First-principles data

## thortveitite-type Sc2Ge2O7, +3% equibiaxial strain in (100)
PBEsol results
lowest optical phonon at the zone centre (negative if imaginary): -70.61 cm⁻¹
mean electronic relative permittivity: 3.890
long-wavelength refractive index (mean over directions): 1.972
observed: unstrained Sc2Ge2O7 (C2/m): refractive index = 1.847

## Nb2W2CN [#156]
BEEF-vdW results
formation energy: -0.28 eV per atom

## Sn3GeSi6 [R3m]
HSE06 results
theoretical smallest direct gap: 0.373 eV

## Sr4As2N [#139]
PET-OMat-S (machine-learned potential) results
lowest optical phonon at the zone centre (negative if imaginary): 59.32 cm⁻¹

## Ba2Zn2SiPb [#187]
LDA results
theoretical band gap: 0.00 eV

## BaHSBr [#186]
WC results
volume: 28.4 Å³ per atom

## AuHgRbS2 [#67]
vdW-DF-C09 results
remark: doubtful: it relaxed to a cell whose proportions differ from the given one's by over 8%
hole mass (harmonic mean over directions): 0.548 m_e

## CaNa2O2 [#164]
PBEsol results
long-wavelength refractive index (mean over directions): 1.850
birefringence (extraordinary less ordinary index): 0.005

## Hf2S [#194]
PBEsol results
elastic constant C44: 105.9 GPa
Poisson's ratio (Hill average): 0.263
longitudinal speed of sound in a polycrystal: 4.715 km/s
transverse speed of sound in a polycrystal: 2.673 km/s
elastic Debye temperature: 332.5 K

## SnVSSe3 [#8]
rVV10 results
remark: doubtful: it relaxed to a cell whose proportions differ from the given one's by over 8%; without LO-TO splitting
highest zone-center phonon frequency: 276 cm⁻¹

## IrB [#187]
r2SCAN results
theoretical band gap: 0.00 eV

## KCu3Se2 [P-3m1]
LDA results
remark: doubtful: it relaxed to a cell whose proportions differ from the given one's by over 8%
mean electron effective mass: 0.41 electron masses

## Li2CaBaP2 [#164]
r2SCAN results
lowest optical phonon at the zone centre (negative if imaginary): 82.88 cm⁻¹
mean lattice thermal conductivity at 300 K: 1.605 W/(m K)
lattice thermal conductivity across the c axis at 300 K: 1.901 W/(m K)
lattice thermal conductivity along the c axis at 300 K: 1.014 W/(m K)
mean lattice thermal conductivity at 300 K with a single isotope of each element: 1.619 W/(m K)

## Mo2V4N3 [#5]
PBEsol results
mean distance from the Mo site to its 3 nearest neighbours: 2.054 Å

## VNbCl6 [#139]
PBEsol results
remark: not the ground state
volume: 27.0 Å³ per atom

## SnSi5N8 [#6]
r2SCAN results
formation energy: -0.94 eV per atom

## Co2LuGdSi2 [#74]
PBEsol results
density: 8.518 g/cm³
mean distance to the nearest neighbour: 2.491 Å
lattice constant a: 5.465 Å
lattice constant b: 5.468 Å
lattice constant c: 13.21 Å
mean distance from Gd to its 18 nearest neighbours: 3.309 Å

## h-BN
LDA results
lowest optical phonon at the zone centre (negative if imaginary): 52.83 cm⁻¹

## BaCo2Sb2 [I4/mmm]
HISS results
remark: doubtful: it relaxed to a cell whose proportions differ from the given one's by over 8%
theoretical band gap: 0.00 eV

## Ga3Al4P7 [I-4m2]
PBEsol results
theoretical band gap: 1.44 eV

## Sc2CF2 [#166]
vdW-DF2 results
elastic constant C33: 55.57 GPa
elastic constant C44: 11.46 GPa
Poisson's ratio (Hill average): 0.257

## ScCsTe2 [#15]
r2SCAN results
remark: doubtful
hole mass (harmonic mean over directions): 1.195 m_e

## Mg2CoSn [P63/mmc]
r²SCAN+SOC results
density of states within about 0.2 eV of the Fermi level: 0.556 states/eV per atom

## InSrO6I [#149], in the RaInO6I lattice
r2SCAN results
theoretical smallest direct gap: 2.672 eV